Simulation summary

## GaAlInScO6 (R3)
DFT-PBE results
remark: doubtful: it includes the strain energy of another functional's geometry
energy of mixing from ScInAl2O6 and ScInGa2O6 in the R3 structure: 6.321 meV/atom

## Ga3AlIn2Sc2O12 (R3)
DFT (LDA) results
remark: doubtful: it includes the strain energy of another functional's geometry
energy of mixing from ScInAl2O6 and ScInGa2O6 in the R3 structure: 4.503 meV/atom